With r2SCAN+rVV10, we obtain for a surface Hf atom (bonded to 4 F and 4 O; 2.3 Å below the adsorbate-free surface's top heavy atom) beside intact adsorbed BF3 on fluorinated m-HfO2(-111) at a coverage of 18.3 F atoms nm⁻² (coverage 0.76 per nm²) (remark: the surface is metastable, as it has a lower form; a bond of the surface opens) a shortest bond length Hf-F of 2.06 Å, a longest bond length Hf-F of 2.19 Å, a shortest bond length Hf-O of 2.08 Å and a longest bond length Hf-O of 2.28 Å.